{"formula": "Hf2IrRu3Y2", "sg": "I4mm", "xc": "GGA-PBEsol", "vL (polycrystal) [km s⁻¹]": 4.743, "shear sound speed (polycrystalline) [km s⁻¹]": 2.521, "Debye temperature ΘD from the average sound velocity [K]": 321.1}
{"formula": "F2SeTeY2", "sg": "C2/m", "xc": "GGA-PBEsol", "vL (polycrystal) [km s⁻¹]": 4.372, "shear sound speed (polycrystalline) [km s⁻¹]": 2.185, "Debye temperature ΘD from the average sound velocity [K]": 260.0}
{"formula": "half-Heusler AsIrZr", "xc": "PET-OMAD-S (machine-learned potential)", "vL (polycrystal) [km s⁻¹]": 4.521, "shear sound speed (polycrystalline) [km s⁻¹]": 2.117, "Debye temperature ΘD from the average sound velocity [K]": 266.2}
{"formula": "AgCa2Sb", "sg": "Fm-3m", "xc": "PET-MAD-S 1.6 (machine-learned potential)", "vL (polycrystal) [km s⁻¹]": 3.817, "shear sound speed (polycrystalline) [km s⁻¹]": 2.148, "Debye temperature ΘD from the average sound velocity [K]": 237.7}